Computed values

Compound; Symmetry; Functional; Result; measured
HgBrCl; Cmc2₁; r2SCAN+rVV10; "density 5.93 g/cm³; energy above competing phases 6 meV/atom; cohesive energy 1.87 eV/atom"; HgBrCl (phase not stated): density = 5.72 g/cm³
SrTl₃; Pm3̄m; r2SCAN; "density 9.61 g/cm³; energy above competing phases 30 meV/atom; cohesive energy 2.32 eV/atom; states at Fermi level 0.55 per eV per atom"; -
tiemannite (mercury selenide); -; r2SCAN+rVV10; "density 8.00 g/cm³; energy above competing phases 24 meV/atom; states at Fermi level 0.01 per eV per atom"; density = 8.24 g/cm³ (tiemannite, calculated from X-ray cell)
NaTlI; Cmcm; r2SCAN+rVV10; "density 6.01 g/cm³; energy above competing phases 96 meV/atom; cohesive energy 2.53 eV/atom; states at Fermi level 0.26 per eV per atom"; -
Cs[B(OH)3]Cl; P3; r2SCAN; "density 2.55 g/cm³; cohesive energy 4.37 eV/atom"; -
Rb₂LiAlF₆; Fm3̄m; r2SCAN; "density 4.02 g/cm³; energy above competing phases 20 meV/atom; cohesive energy 4.64 eV/atom"; -
SrPbBrCl₃; Pmn2₁; r2SCAN+rVV10; "density 4.90 g/cm³; energy above competing phases 38 meV/atom; cohesive energy 3.81 eV/atom"; -
Sr2Y4As3; P-3m1; r2SCAN+rVV10; "density 4.31 g/cm³; cohesive energy 4.54 eV/atom"; -
Li₂CuBSb₂; P4̄m2; r2SCAN; "density 5.58 g/cm³; energy above competing phases 245 meV/atom; cohesive energy 3.15 eV/atom; states at Fermi level 0.08 per eV per atom"; -
AuBr₂Cl; I4/mcm; r2SCAN+rVV10; "density 5.50 g/cm³; energy above competing phases 40 meV/atom; cohesive energy 2.25 eV/atom"; -
Ac₃Cu₃Sb₄; I4̄3d; r2SCAN; "density 8.62 g/cm³; energy above competing phases 23 meV/atom; cohesive energy 4.15 eV/atom"; -
Ir2BeGe2; P-3m1; r2SCAN; "density 12.32 g/cm³; energy above competing phases 188 meV/atom; cohesive energy 5.38 eV/atom; states at Fermi level 0.37 per eV per atom"; -
iron(II) oxide; P4/nmm; r2SCAN; "density 6.21 g/cm³; states at Fermi level 0.42 per eV per atom"; FeO (wüstite, NaCl type, Fm-3m): density = 5.7 g/cm³ (iron-deficient Fe1-xO)
Na₃TbTl₄; Im3̄m; r2SCAN; "density 8.27 g/cm³; energy above competing phases -6 meV/atom; states at Fermi level 0.45 per eV per atom"; -
LaFeGe₃; I4mm; r2SCAN; "density 7.13 g/cm³; energy above competing phases 30 meV/atom; cohesive energy 4.49 eV/atom; states at Fermi level 0.32 per eV per atom"; -
NaLaNb₄O₁₂; Pmm2; r2SCAN; "density 5.01 g/cm³; cohesive energy 6.63 eV/atom"; -
Zr₅InSb₂; I4/mcm; r2SCAN+rVV10; "density 7.65 g/cm³; energy above competing phases -26 meV/atom; cohesive energy 5.48 eV/atom; states at Fermi level 0.55 per eV per atom"; -
CaNiCu4; P-6m2; PBEsol; "density 6.92 g/cm³; states at Fermi level 0.35 per eV per atom"; -
Ca₂MgTl; Fm3̄m; r2SCAN; "density 4.41 g/cm³; cohesive energy 2.32 eV/atom; states at Fermi level 0.458 per eV per atom"; -
hexagonal perovskite Ba₅Nb₄O₁₅; -; r2SCAN+rVV10; "density 6.32 g/cm³; energy above competing phases -58 meV/atom; cohesive energy 6.65 eV/atom"; -
antimony oxychloride; C2/c; r2SCAN+rVV10; "density 4.37 g/cm³; cohesive energy 3.63 eV/atom"; SbOCl (P21/c): density = 4.36 g/cm³ (single crystal, X-ray density from cell, X-ray diffraction)
TlAgSe; Pnma; r2SCAN; "density 8.74 g/cm³; energy above competing phases -9 meV/atom; cohesive energy 2.81 eV/atom"; density = 8.93 g/cm³ (TiNiSi type, X-ray diffraction)
K2O; P-3m1; r2SCAN+rVV10; "density 2.19 g/cm³; energy above competing phases 113 meV/atom; cohesive energy 2.67 eV/atom"; "K2O (CaF2 type, Fm-3m): density = 2.32 g/cm³; K2O (Fm-3m): cohesive energy = 2.72 eV per atom (heats of formation)"
HfZr3OCl4; R3m; r2SCAN+rVV10; "density 5.37 g/cm³; energy above competing phases 34 meV/atom; cohesive energy 5.64 eV/atom; states at Fermi level 0.13 per eV per atom"; -